Relaxed structures from a DFT study of these cases:
- O on N's site with added H near the interface of Al2O3 on GaN(0001)
- O on N's site near the interface of Al2O3 on GaN(0001)

They can include metastable forms and reference structures, such as a clean host or a free molecule. Learned potentials proposed many of the starting structures, and made any amorphous part.

A periodic cell (Al52Ga75H4N74O80, net moment 1 μB), relaxed in r2SCAN:
285
Lattice="11.4785 0 0 -0.4415 11.47 0 -0.3313 -0.3754 23.6772" pbc="T T T"
N 7.861 5.499 0.03
N 0.794 10.09 0.029
N 8.74 2.459 0.101
N 2.526 4.007 0.074
N 10.953 4.789 0.116
N 6.964 8.556 0.145
N 6.54 0.175 0.222
N 0.337 1.69 0.18
N 4.75 6.266 0.162
N 3.907 9.368 0.184
N 1.685 7.065 0.255
N 10.045 7.836 0.288
N 9.155 10.891 0.278
Ga 5.16 1.487 0.664
Ga 2.159 2.194 0.692
Ga 7.354 3.739 0.665
Ga 4.314 4.468 0.741
Ga 2.545 10.631 0.734
Ga 8.3 0.736 0.843
Ga 10.474 3.009 0.758
Ga 1.222 5.239 0.788
Ga 9.574 6.005 0.794
Ga 6.558 6.752 0.764
Ga 3.489 7.577 0.805
Ga 0.339 8.365 0.821
Ga 5.673 9.832 0.818
Ga 10.966 11.341 0.789
Ga 8.683 9.088 0.879
N 5.186 1.445 2.655
N 2.112 2.205 2.665
N 10.503 2.975 2.712
N 7.396 3.731 2.666
N 4.308 4.491 2.705
N 1.227 5.266 2.747
N 9.611 6.017 2.746
N 6.53 6.789 2.726
N 2.541 10.626 2.701
N 10.954 11.377 2.733
N 8.289 0.694 2.77
N 3.439 7.566 2.758
N 0.354 8.333 2.773
N 8.724 9.093 2.804
N 5.65 9.858 2.756
Ga 3.435 0.941 3.335
Ga 5.643 3.215 3.327
Ga 4.769 6.268 3.348
Ga 1.675 7.047 3.309
Ga 6.509 0.19 3.362
Ga 0.354 1.701 3.352
Ga 8.726 2.487 3.364
Ga 2.555 3.973 3.35
Ga 10.934 4.749 3.377
Ga 7.838 5.497 3.355
Ga 10.051 7.802 3.381
Ga 6.956 8.57 3.4
Ga 3.872 9.369 3.361
Ga 0.798 10.123 3.393
Ga 9.179 10.888 3.393
N 6.518 0.182 5.312
N 3.426 0.936 5.297
N 0.35 1.695 5.313
N 8.74 2.47 5.321
N 5.643 3.224 5.29
N 2.543 3.991 5.312
N 10.944 4.756 5.334
N 7.849 5.514 5.309
N 4.751 6.286 5.304
O 1.666 7.044 5.329
N 10.069 7.8 5.335
N 6.964 8.585 5.343
N 3.86 9.356 5.315
N 0.791 10.101 5.34
N 9.187 10.879 5.342
Ga 4.32 4.492 5.933
Ga 11.387 -0.076 5.994
Ga 8.289 0.681 5.963
Ga 5.188 1.448 5.95
Ga 2.107 2.193 5.976
Ga 10.503 2.955 5.981
Ga 7.406 3.734 5.955
Ga 1.208 5.189 6.013
Ga 9.604 6.02 5.974
Ga 6.537 6.792 5.952
Ga 3.501 7.587 5.971
Ga 0.292 8.371 6.012
Ga 8.738 9.095 5.976
Ga 5.641 9.876 5.961
Ga 2.547 10.636 5.981
N -0.074 -0.097 7.948
N 8.292 0.667 7.916
N 5.175 1.449 7.896
N 2.096 2.2 7.935
N 10.518 2.951 7.94
N 7.414 3.737 7.904
N 4.313 4.509 7.873
N 9.605 6.019 7.92
N 6.537 6.812 7.895
N 3.418 7.571 7.893
N 0.349 8.308 7.938
N 8.766 9.088 7.923
N 5.629 9.88 7.906
N 2.532 10.629 7.925
N 1.217 5.264 7.954
Ga 8.736 2.449 8.547
Ga 5.636 3.23 8.512
Ga 4.77 6.294 8.497
Ga 6.977 8.616 8.52
Ga 3.863 9.368 8.548
Ga 6.511 0.203 8.561
Ga 3.424 0.933 8.59
Ga 0.349 1.669 8.635
Ga 2.576 3.973 8.553
Ga 10.897 4.744 8.591
Ga 7.839 5.524 8.564
Ga 1.675 7.054 8.587
Ga 10.058 7.783 8.596
Ga 0.792 10.089 8.623
Ga 9.193 10.879 8.583
N 5.631 3.253 10.437
N 4.779 6.322 10.415
N 6.485 0.25 10.508
N 3.399 0.924 10.544
N 8.74 2.45 10.484
N 2.601 3.974 10.509
N 7.813 5.533 10.525
N 10.07 7.752 10.545
N 6.989 8.666 10.45
N 3.853 9.373 10.484
N 9.217 10.886 10.528
N 0.346 1.633 10.631
N 10.875 4.742 10.561
N 1.696 7.028 10.561
N 0.801 10.017 10.582
Ga 1.223 5.213 11.01
Ga 10.475 2.925 11.149
Ga 7.393 3.718 11.056
Ga 4.378 4.558 11.076
Ga 6.51 6.87 11.074
Ga 3.488 7.587 11.094
Ga 8.773 9.111 11.096
Ga 5.633 9.923 11.065
Ga 8.279 0.667 11.183
Ga 5.145 1.522 11.178
Ga 2.122 2.211 11.208
Ga 2.538 10.612 11.213
Ga 9.534 6.019 11.283
Ga 0.338 8.237 11.261
Ga -0.512 11.271 11.304
H 8.308 0.61 12.716
O 1.106 5.031 12.841
O 6.58 7.39 12.838
O 7.317 3.37 12.88
O 4.778 4.786 12.917
O 3.877 7.509 12.895
O 9.074 8.966 12.926
O 5.334 9.999 12.88
O 4.783 1.946 12.953
O 1.835 2.456 13.047
O 10.396 3.004 13.088
O 9.027 6.134 13.141
O -0.249 10.709 13.099
O 2.557 10.84 13.096
O 0.225 7.857 13.169
Al 5.605 3.317 13.747
Al 8.138 7.677 13.665
Al 0.511 3.591 13.794
Al 5.293 8.385 13.809
Al 8.729 2.906 13.889
Al 4.027 6.067 13.923
Al 0.839 6.382 13.941
Al 4.167 10.898 13.941
Al 10.569 9.204 14.074
Al 1.133 11.145 14.307
Al 2.85 2.407 14.523
O 8.652 1.335 14.755
O -0.29 5.238 14.83
O 2.426 6.201 14.766
Al 9.339 5.74 14.917
O 6.965 8.625 14.857
O 5.535 0.473 15.013
O 4.118 3.612 14.995
O 4.248 9.424 14.975
O 5.081 6.861 15.066
O 9.65 7.628 15.107
O 0.418 0.791 15.173
O 3.045 0.752 15.222
O 6.647 2.983 15.231
O 8.975 4.02 15.189
O 0.714 9.633 15.236
O 9.442 10.249 15.221
Al 10.145 0.505 15.368
O 1.362 3.152 15.362
Al 7.022 1.179 15.593
O 7.528 5.946 15.657
Al 7.959 9.645 15.946
Al 6.5 7.322 16.129
Al 7.46 4.226 16.292
Al 4.498 0.846 16.5
Al 2.419 6.497 16.513
Al 0.627 1.978 16.633
Al -0.16 5.068 16.632
O 7.252 11.098 16.561
Al 4.344 3.971 16.725
Al 4.069 9.164 16.664
O 10.327 1.442 16.843
O 0.745 6.499 16.909
O 2.586 8.222 16.851
Al 0.978 9.11 16.892
O 9.729 5.83 16.964
Al 9.622 7.616 17.021
O 7.97 8.277 17.087
O 6.144 1.446 17.209
O 3.812 2.375 17.278
O 5.92 4.532 17.37
O 3.229 5.22 17.418
O 5.328 8.061 17.351
O 10.77 8.907 17.437
O -0.016 3.557 17.509
O 3.975 10.759 17.46
O 8.502 3.824 17.776
Al 9.561 2.464 18.026
Al 7.144 0.375 18.08
O 1.509 1.399 18.117
O 1.557 9.864 18.475
Al 9.058 5.366 18.697
O 8.491 1.195 18.759
Al 3.294 2.326 18.965
O 9.697 7.231 19.006
Al 5.07 7.683 19.064
Al 10.266 9.306 19.118
Al 1.528 -0.015 19.206
Al 5.889 4.643 19.198
O 2.13 3.683 19.347
O 5.904 10.801 19.252
O -0.633 11.024 19.308
Al 0.307 3.474 19.385
Al 2.925 5.325 19.372
O 4.646 6.017 19.424
O 3.746 8.818 19.425
O 8.677 10.128 19.351
Al 4.089 10.66 19.358
O 10.562 2.201 19.504
O 10.704 4.965 19.453
O 1.674 6.648 19.46
O 3.393 0.61 19.599
Al 1.943 8.452 19.649
Al 9.859 0.505 19.676
O 4.802 3.277 19.666
O 7.532 5.216 19.703
Al -0.194 6.672 19.815
O 6.498 8.097 19.936
Al 7.109 9.692 19.863
O 0.115 8.51 20.078
O 1.578 -0.276 21.134
O 6.729 2.088 21.333
O 0.534 3.625 21.309
O 3.041 5.14 21.3
O 3.978 10.627 21.322
O 9.32 0.632 21.408
O 3.401 2.29 21.547
Al 5.237 2.942 21.547
O 5.804 4.774 21.525
O 2.039 8.654 21.47
O 8.96 3.86 21.574
Al 7.601 5.134 21.644
O 10.788 6.324 21.558
O 7.237 9.762 21.633
Al 3.164 0.462 21.67
O 8.021 6.923 21.722
O 4.829 7.646 21.74
O 10.022 9.266 21.734
Al 0.473 9.595 21.757
Al 8.344 2.135 21.889
Al 2.232 3.645 21.861
Al 10.605 4.523 21.908
Al 6.631 8.072 21.884
Al 4.477 5.899 21.974
Al 3.665 9.008 22.005
Al 9.628 7.529 22.137
Al 8.761 10.481 22.137
H -0.016 1.293 22.835
H 6.245 -0.229 22.878
H 1.349 6.716 22.911
N 3.093 0.513 23.643
N 5.26 2.867 23.639

A periodic cell (Al52Ga75H4N74O80, charge +1), relaxed in r2SCAN:
285
Lattice="11.4785 0 0 -0.4415 11.47 0 -0.3313 -0.3754 23.6772" pbc="T T T"
N 7.86 5.499 0.043
N 0.793 10.089 0.041
N 8.739 2.459 0.11
N 2.524 4.008 0.081
N 10.952 4.788 0.123
N 6.538 0.175 0.23
N 0.336 1.69 0.189
N 4.747 6.266 0.174
N 6.963 8.555 0.154
N 3.905 9.366 0.192
N 1.683 7.064 0.267
N 10.044 7.834 0.299
N 9.153 10.891 0.284
Ga 5.159 1.486 0.666
Ga 2.159 2.194 0.693
Ga 7.353 3.739 0.668
Ga 4.313 4.467 0.744
Ga 2.545 10.631 0.736
Ga 8.299 0.735 0.845
Ga 10.472 3.009 0.76
Ga 1.221 5.238 0.789
Ga 9.572 6.004 0.797
Ga 6.557 6.751 0.767
Ga 3.488 7.577 0.809
Ga 0.337 8.364 0.826
Ga 5.671 9.832 0.819
Ga 10.964 11.341 0.79
Ga 8.681 9.088 0.881
N 5.185 1.443 2.662
N 2.111 2.205 2.671
N 10.503 2.974 2.718
N 7.396 3.73 2.674
N 4.306 4.491 2.713
N 6.529 6.789 2.733
N 2.54 10.626 2.707
N 10.954 11.376 2.739
N 8.288 0.693 2.776
N 1.227 5.267 2.756
N 9.61 6.016 2.753
N 3.436 7.565 2.769
N 0.354 8.331 2.784
N 8.723 9.092 2.809
N 5.649 9.857 2.761
Ga 3.434 0.941 3.336
Ga 5.643 3.214 3.327
Ga 4.769 6.266 3.347
Ga 1.673 7.046 3.305
Ga 6.509 0.189 3.361
Ga 0.353 1.7 3.352
Ga 8.725 2.486 3.364
Ga 2.554 3.972 3.35
Ga 10.932 4.747 3.377
Ga 7.837 5.497 3.354
Ga 10.048 7.801 3.381
Ga 6.955 8.57 3.399
Ga 3.872 9.37 3.36
Ga 0.798 10.124 3.393
Ga 9.178 10.887 3.393
N 6.517 0.181 5.313
N 3.424 0.938 5.299
N 0.35 1.694 5.314
N 8.741 2.471 5.323
N 5.642 3.225 5.291
N 2.541 3.995 5.315
N 10.944 4.758 5.336
N 7.846 5.515 5.31
N 4.747 6.287 5.306
O 1.664 7.042 5.336
N 10.07 7.798 5.336
N 6.965 8.584 5.344
N 3.856 9.355 5.316
N 0.792 10.098 5.341
N 9.188 10.879 5.343
Ga 4.322 4.492 5.933
Ga 11.387 -0.077 5.995
Ga 8.289 0.681 5.963
Ga 5.189 1.448 5.95
Ga 2.106 2.194 5.977
Ga 10.503 2.954 5.981
Ga 7.406 3.734 5.954
Ga 1.205 5.183 6.015
Ga 9.601 6.019 5.974
Ga 6.536 6.792 5.952
Ga 3.505 7.589 5.971
Ga 0.287 8.376 6.013
Ga 8.738 9.095 5.975
Ga 5.641 9.875 5.96
Ga 2.547 10.639 5.981
N -0.072 -0.099 7.945
N 8.294 0.666 7.912
N 5.175 1.449 7.893
N 2.096 2.201 7.933
N 10.521 2.951 7.938
N 7.415 3.737 7.901
N 4.313 4.509 7.87
N 1.218 5.265 7.948
N 9.605 6.018 7.917
N 6.538 6.812 7.892
N 3.416 7.569 7.887
N 0.352 8.306 7.932
N 8.767 9.087 7.92
N 5.63 9.878 7.902
N 2.533 10.629 7.922
Ga 8.737 2.448 8.546
Ga 5.637 3.229 8.51
Ga 4.771 6.293 8.496
Ga 6.978 8.615 8.52
Ga 3.864 9.369 8.547
Ga 6.512 0.202 8.559
Ga 3.425 0.933 8.589
Ga 0.349 1.667 8.636
Ga 2.578 3.973 8.552
Ga 10.895 4.744 8.59
Ga 7.838 5.524 8.565
Ga 1.676 7.054 8.588
Ga 10.058 7.782 8.595
Ga 0.793 10.088 8.623
Ga 9.194 10.878 8.583
N 5.631 3.254 10.431
N 4.779 6.322 10.41
N 6.989 8.666 10.446
N 6.487 0.25 10.502
N 3.399 0.925 10.538
N 8.741 2.451 10.48
N 2.6 3.976 10.503
N 7.814 5.533 10.521
N 10.071 7.753 10.539
N 3.853 9.373 10.478
N 9.218 10.886 10.524
N 0.346 1.634 10.625
N 10.877 4.743 10.554
N 1.697 7.029 10.555
N 0.801 10.016 10.576
Ga 1.224 5.215 11.013
Ga 7.393 3.718 11.055
Ga 4.378 4.557 11.075
Ga 6.511 6.87 11.077
Ga 3.49 7.588 11.094
Ga 8.773 9.111 11.098
Ga 5.634 9.924 11.066
Ga 8.28 0.668 11.182
Ga 5.147 1.521 11.174
Ga 2.124 2.211 11.209
Ga 10.475 2.925 11.15
Ga 2.538 10.612 11.212
Ga 9.534 6.02 11.283
Ga 0.338 8.237 11.262
Ga -0.512 11.27 11.305
H 8.312 0.606 12.714
O 1.104 5.035 12.838
O 6.585 7.392 12.835
O 4.785 1.943 12.944
O 7.318 3.368 12.874
O 4.777 4.784 12.911
O 3.882 7.51 12.89
O 9.078 8.964 12.922
O 5.331 10.003 12.876
O 1.835 2.459 13.041
O 10.396 3.009 13.081
O 9.036 6.133 13.133
O -0.246 10.71 13.094
O 2.555 10.835 13.088
O 0.229 7.855 13.159
Al 5.605 3.312 13.747
Al 8.143 7.676 13.669
Al 0.51 3.596 13.797
Al 5.296 8.391 13.812
Al 8.727 2.906 13.89
Al 4.032 6.069 13.92
Al 0.843 6.384 13.945
Al 4.163 10.906 13.943
Al 10.57 9.205 14.078
Al 1.134 11.139 14.311
Al 2.848 2.402 14.521
O 8.657 1.333 14.75
O -0.284 5.235 14.829
O 2.433 6.2 14.761
Al 9.344 5.739 14.916
O 6.967 8.628 14.854
O 5.541 0.477 15.01
O 4.121 3.605 14.99
O 4.251 9.429 14.973
O 5.085 6.864 15.063
O 9.651 7.628 15.1
O 3.053 0.743 15.209
O 0.424 0.784 15.183
O 6.655 2.983 15.225
O 8.979 4.022 15.186
O 0.712 9.621 15.231
O 9.443 10.251 15.219
Al 10.148 0.508 15.374
O 1.365 3.147 15.357
Al 7.028 1.179 15.593
O 7.533 5.95 15.649
Al 7.96 9.648 15.945
Al 6.503 7.324 16.129
Al 7.461 4.229 16.288
Al 4.505 0.847 16.499
Al 2.428 6.503 16.508
Al 0.629 1.988 16.639
Al -0.15 5.083 16.636
O 7.256 11.101 16.564
Al 4.339 3.97 16.721
Al 4.075 9.169 16.663
O 10.327 1.463 16.84
O 2.596 8.225 16.849
O 0.745 6.53 16.884
Al 0.976 9.09 16.889
O 9.734 5.832 16.965
Al 9.62 7.617 17.022
O 7.97 8.278 17.085
O 6.148 1.45 17.208
O 3.81 2.374 17.272
O 5.917 4.534 17.362
O 3.222 5.218 17.416
O 5.33 8.063 17.352
O 10.764 8.91 17.436
O 0.012 3.576 17.513
O 3.978 10.763 17.464
O 8.499 3.828 17.775
Al 9.545 2.462 18.032
Al 7.14 0.374 18.082
O 1.515 1.405 18.125
O 1.554 9.857 18.475
Al 9.057 5.367 18.7
O 8.488 1.19 18.766
Al 3.283 2.321 18.957
O 9.695 7.228 19.009
Al 5.069 7.682 19.065
Al 10.268 9.312 19.116
Al 1.53 -0.019 19.206
Al 5.886 4.641 19.188
O 5.903 10.8 19.257
O -0.633 11.029 19.308
Al 0.306 3.476 19.386
O 2.132 3.682 19.363
Al 2.923 5.326 19.375
O 4.644 6.016 19.425
O 3.745 8.818 19.436
O 8.68 10.127 19.369
Al 4.089 10.659 19.362
O 10.558 2.206 19.502
O 10.698 4.964 19.467
O 1.666 6.647 19.458
O 3.391 0.609 19.607
Al 9.86 0.508 19.683
O 4.802 3.276 19.667
O 7.527 5.212 19.707
Al 1.94 8.451 19.653
Al -0.2 6.674 19.823
O 6.495 8.097 19.944
Al 7.108 9.692 19.87
O 0.11 8.512 20.085
O 1.576 -0.279 21.142
O 6.726 2.085 21.347
O 0.531 3.621 21.318
O 3.037 5.145 21.309
O 3.977 10.627 21.333
O 9.323 0.635 21.418
Al 5.233 2.942 21.542
O 5.8 4.772 21.541
O 2.035 8.648 21.479
O 3.404 2.29 21.562
O 8.955 3.86 21.585
Al 7.596 5.133 21.642
O 10.788 6.326 21.57
O 7.235 9.762 21.642
Al 3.163 0.462 21.67
O 8.019 6.921 21.733
O 4.828 7.644 21.753
O 10.024 9.265 21.752
Al 0.471 9.592 21.761
Al 8.343 2.135 21.894
Al 2.231 3.645 21.859
Al 10.603 4.523 21.907
Al 6.629 8.071 21.886
Al 4.475 5.898 21.981
Al 3.663 9.006 22.006
Al 9.626 7.529 22.145
Al 8.76 10.481 22.139
H -0.017 1.293 22.845
H 6.243 -0.23 22.886
H 1.348 6.717 22.923
N 3.091 0.513 23.653
N 5.259 2.866 23.653

A periodic cell (Al52Ga75H4N74O80, charge +1), relaxed in HSE06:
285
Lattice="11.4785 0 0 -0.4415 11.47 0 -0.3313 -0.3754 23.6772" pbc="T T T"
N 7.859 5.5 0.046
N 0.793 10.089 0.043
N 8.739 2.459 0.115
N 2.524 4.007 0.077
N 10.953 4.787 0.124
N 6.538 0.174 0.234
N 0.336 1.69 0.195
N 4.746 6.268 0.174
N 6.962 8.556 0.155
N 3.903 9.366 0.188
N 1.682 7.065 0.273
N 10.044 7.834 0.297
N 9.154 10.892 0.281
Ga 5.159 1.486 0.666
Ga 2.159 2.195 0.692
Ga 7.353 3.739 0.666
Ga 4.311 4.469 0.742
Ga 2.545 10.631 0.733
Ga 8.299 0.733 0.845
Ga 10.473 3.01 0.763
Ga 1.222 5.237 0.788
Ga 9.573 6.004 0.794
Ga 6.557 6.752 0.765
Ga 3.487 7.578 0.809
Ga 0.335 8.364 0.826
Ga 5.669 9.832 0.819
Ga 10.963 11.341 0.791
Ga 8.682 9.089 0.877
N 5.185 1.444 2.663
N 2.112 2.206 2.671
N 10.503 2.976 2.72
N 7.396 3.731 2.674
N 4.306 4.492 2.712
N 6.529 6.79 2.731
N 2.54 10.626 2.706
N 10.954 11.377 2.739
N 8.289 0.694 2.776
N 1.227 5.267 2.756
N 9.611 6.017 2.751
N 3.436 7.566 2.77
N 0.354 8.332 2.784
N 8.723 9.094 2.806
N 5.648 9.857 2.761
Ga 3.434 0.942 3.334
Ga 5.642 3.215 3.325
Ga 2.555 3.972 3.35
Ga 4.769 6.268 3.346
Ga 1.673 7.046 3.302
Ga 6.509 0.19 3.36
Ga 0.353 1.701 3.351
Ga 8.725 2.486 3.363
Ga 10.932 4.749 3.376
Ga 7.838 5.498 3.352
Ga 10.047 7.802 3.379
Ga 6.955 8.571 3.397
Ga 3.871 9.371 3.36
Ga 0.798 10.125 3.392
Ga 9.178 10.887 3.392
N 6.517 0.182 5.312
N 3.424 0.939 5.298
N 0.351 1.696 5.313
N 8.741 2.472 5.322
N 5.642 3.226 5.289
N 2.541 3.996 5.314
N 10.946 4.76 5.335
N 7.847 5.516 5.307
N 4.747 6.288 5.305
O 1.665 7.043 5.335
N 10.071 7.8 5.334
N 6.964 8.585 5.342
N 3.856 9.355 5.316
N 0.792 10.1 5.34
N 9.188 10.879 5.342
Ga 5.189 1.449 5.947
Ga 4.322 4.493 5.931
Ga 6.537 6.793 5.949
Ga 11.387 -0.075 5.992
Ga 8.289 0.682 5.96
Ga 2.106 2.195 5.975
Ga 10.503 2.956 5.978
Ga 7.406 3.736 5.95
Ga 1.205 5.184 6.013
Ga 9.601 6.021 5.971
Ga 3.506 7.59 5.971
Ga 0.287 8.378 6.011
Ga 8.738 9.096 5.972
Ga 5.642 9.877 5.957
Ga 2.548 10.64 5.98
N -0.071 -0.097 7.944
N 8.295 0.669 7.909
N 5.175 1.45 7.891
N 2.096 2.203 7.931
N 10.522 2.954 7.934
N 7.414 3.74 7.896
N 4.313 4.511 7.868
N 1.219 5.268 7.945
N 9.607 6.02 7.914
N 6.538 6.813 7.889
N 3.417 7.57 7.886
N 0.353 8.307 7.929
N 8.768 9.088 7.918
N 5.63 9.879 7.898
N 2.533 10.63 7.92
Ga 8.737 2.453 8.539
Ga 5.637 3.232 8.506
Ga 4.772 6.294 8.495
Ga 6.978 8.617 8.516
Ga 3.865 9.371 8.544
Ga 6.513 0.203 8.554
Ga 3.425 0.935 8.586
Ga 0.349 1.67 8.633
Ga 2.577 3.975 8.551
Ga 10.897 4.746 8.587
Ga 7.84 5.526 8.561
Ga 1.677 7.056 8.587
Ga 10.059 7.785 8.592
Ga 0.794 10.09 8.621
Ga 9.195 10.88 8.579
N 5.631 3.258 10.426
N 4.782 6.322 10.409
N 6.99 8.67 10.442
N 6.488 0.25 10.496
N 3.398 0.928 10.535
N 8.742 2.459 10.47
N 2.599 3.98 10.501
N 7.814 5.535 10.517
N 10.073 7.754 10.535
N 3.853 9.376 10.474
N 9.22 10.886 10.521
N 0.346 1.637 10.623
N 10.878 4.746 10.55
N 1.699 7.03 10.553
N 0.804 10.017 10.575
Ga 1.223 5.217 11.013
Ga 10.474 2.929 11.148
Ga 7.392 3.72 11.052
Ga 4.379 4.557 11.076
Ga 6.514 6.874 11.073
Ga 3.494 7.59 11.089
Ga 8.774 9.112 11.095
Ga 5.633 9.925 11.063
Ga 8.282 0.675 11.167
Ga 5.149 1.523 11.166
Ga 2.123 2.215 11.207
Ga 2.54 10.615 11.212
Ga 9.533 6.023 11.278
Ga 0.339 8.237 11.261
Ga -0.509 11.271 11.3
H 8.323 0.634 12.705
O 1.095 5.037 12.838
O 6.593 7.398 12.83
O 4.796 1.94 12.933
O 7.315 3.37 12.869
O 4.767 4.778 12.917
O 3.891 7.511 12.883
O 9.085 8.964 12.918
O 5.328 10.001 12.873
O 1.838 2.466 13.04
O 10.393 3.011 13.077
O 9.038 6.139 13.131
O -0.24 10.711 13.092
O 2.557 10.836 13.091
O 0.232 7.853 13.159
Al 5.601 3.304 13.745
Al 8.15 7.679 13.667
Al 0.508 3.595 13.792
Al 5.303 8.392 13.807
Al 8.72 2.907 13.889
Al 4.039 6.077 13.915
Al 0.841 6.382 13.947
Al 4.163 10.9 13.943
Al 10.576 9.208 14.073
Al 1.133 11.134 14.315
Al 2.839 2.398 14.526
O 8.659 1.333 14.747
O -0.286 5.235 14.829
O 2.439 6.199 14.754
O 6.974 8.628 14.849
Al 9.341 5.742 14.915
O 5.537 0.477 15.006
O 4.123 3.583 14.997
O 4.259 9.428 14.973
O 5.091 6.872 15.055
O 9.643 7.628 15.101
O 3.051 0.742 15.211
O 0.426 0.778 15.189
O 6.661 2.98 15.218
O 8.972 4.028 15.179
O 0.707 9.616 15.231
O 9.449 10.254 15.213
Al 10.15 0.51 15.372
O 1.357 3.142 15.353
Al 7.028 1.175 15.584
O 7.532 5.951 15.662
Al 7.97 9.645 15.934
Al 6.507 7.331 16.123
Al 7.462 4.228 16.285
Al 4.506 0.843 16.496
Al 2.432 6.498 16.501
O 7.262 11.098 16.549
Al 0.629 1.988 16.64
Al -0.149 5.085 16.633
Al 4.341 3.957 16.726
Al 4.077 9.164 16.661
O 10.33 1.474 16.831
O 2.599 8.22 16.843
O 0.749 6.533 16.866
Al 0.972 9.07 16.885
O 9.737 5.829 16.963
Al 9.613 7.612 17.022
O 7.97 8.283 17.08
O 6.153 1.438 17.198
O 3.815 2.363 17.285
O 5.917 4.519 17.365
O 3.223 5.212 17.412
O 5.33 8.059 17.351
O 10.761 8.901 17.437
O 0.022 3.581 17.513
O 3.98 10.757 17.461
O 8.504 3.827 17.771
Al 9.544 2.458 18.029
Al 7.144 0.361 18.068
O 1.508 1.407 18.132
O 1.545 9.847 18.47
Al 9.06 5.36 18.7
O 8.493 1.178 18.752
Al 3.287 2.319 18.968
O 9.693 7.215 19.004
Al 5.067 7.683 19.064
Al 10.274 9.315 19.114
Al 1.53 -0.024 19.202
Al 5.886 4.64 19.188
O 5.906 10.795 19.248
O -0.634 11.03 19.308
Al 0.307 3.472 19.381
O 2.135 3.68 19.371
Al 2.924 5.325 19.374
O 4.644 6.016 19.42
O 3.74 8.816 19.433
O 8.685 10.122 19.381
Al 4.089 10.654 19.357
O 10.552 2.207 19.496
O 10.699 4.959 19.467
O 1.662 6.646 19.454
O 3.388 0.602 19.604
Al 9.859 0.507 19.682
O 4.803 3.278 19.673
O 7.528 5.203 19.707
Al 1.934 8.449 19.651
Al -0.206 6.67 19.821
O 6.487 8.103 19.948
Al 7.11 9.692 19.872
O 0.104 8.507 20.086
O 1.577 -0.285 21.138
O 0.531 3.621 21.316
O 3.041 5.144 21.308
O 3.974 10.624 21.327
O 9.318 0.636 21.416
O 6.728 2.099 21.355
Al 5.234 2.948 21.547
O 5.8 4.776 21.543
O 2.031 8.647 21.474
O 3.404 2.286 21.556
O 8.956 3.861 21.591
Al 7.596 5.13 21.644
O 10.78 6.323 21.566
O 7.238 9.759 21.643
Al 3.161 0.457 21.667
O 8.016 6.92 21.733
O 4.826 7.644 21.754
O 10.028 9.263 21.756
Al 0.472 9.592 21.761
Al 8.342 2.138 21.901
Al 2.233 3.644 21.85
Al 10.603 4.522 21.905
Al 6.627 8.07 21.887
Al 4.475 5.898 21.982
Al 3.658 9.005 22.001
Al 9.623 7.528 22.143
Al 8.763 10.479 22.134
H 6.243 -0.233 22.892
H -0.019 1.295 22.853
H 1.346 6.719 22.931
N 3.091 0.514 23.652
N 5.258 2.867 23.657
